tetragonal AISe; an optimally tuned hybrid (PBE-based, with a spin-orbit correction); computed lowest direct band gap minus fundamental band gap from the optimally tuned hybrid: 0.00 eV
TlLa$_3$O$_6$ [Cmc2$_1$, no. 36]; an optimally tuned hybrid (PBE-based, with a spin-orbit correction); computed lowest direct band gap minus fundamental band gap from the optimally tuned hybrid: 0.15 eV
perovskite potassium zinc trifluoride; an optimally tuned hybrid (PBE-based, with a spin-orbit correction); computed lowest direct band gap minus fundamental band gap from the optimally tuned hybrid: 1.62 eV
CdAsP [I2$_1$2$_1$2$_1$, no. 24]; an optimally tuned hybrid (PBE-based, with a spin-orbit correction); computed lowest direct band gap minus fundamental band gap from the optimally tuned hybrid: 0.60 eV
Ge$_3$As$_2$P [C2/m, no. 12]; an optimally tuned hybrid (PBE-based, with a spin-orbit correction); computed lowest direct band gap minus fundamental band gap from the optimally tuned hybrid: 0.11 eV
Sr$_2$TeF$_2$ [I4/mmm, no. 139]; an optimally tuned hybrid (PBE-based, with a spin-orbit correction); computed lowest direct band gap minus fundamental band gap from the optimally tuned hybrid: 0.14 eV
Ca3Ti2O7 [Cmc21]; an optimally tuned hybrid (PBE-based); computed lowest direct band gap minus fundamental band gap from the optimally tuned hybrid: 0.05 eV; tuned fraction of short-range exact exchange: 25.6 %; ⟨r²⟩ − ⟨r⟩² of the Wannier function used for tuning: 1.18 Å²
calcium pyrotantalate [P2$_1$, no. 4]; an optimally tuned hybrid (PBE-based, with a spin-orbit correction); computed lowest direct band gap minus fundamental band gap from the optimally tuned hybrid: 0.02 eV
AgZn$_2$AlTe$_4$ [I$\bar{4}$2m, no. 121]; an optimally tuned hybrid (PBE-based, with a spin-orbit correction); computed lowest direct band gap minus fundamental band gap from the optimally tuned hybrid: 0.00 eV
Li4TiO4 [Cmcm]; an optimally tuned hybrid (PBE-based); computed lowest direct band gap minus fundamental band gap from the optimally tuned hybrid: 0.08 eV; tuned fraction of short-range exact exchange: 28.9 %; ⟨r²⟩ − ⟨r⟩² of the Wannier function used for tuning: 0.98 Å²
SrZrTeO$_6$ [P312, no. 149]; an optimally tuned hybrid (PBE-based, with a spin-orbit correction); computed lowest direct band gap minus fundamental band gap from the optimally tuned hybrid: 0.07 eV
Pb$_3$Zr$_2$TiO$_9$ [P3m1, no. 156]; an optimally tuned hybrid (PBE-based, with a spin-orbit correction); computed lowest direct band gap minus fundamental band gap from the optimally tuned hybrid: 0.00 eV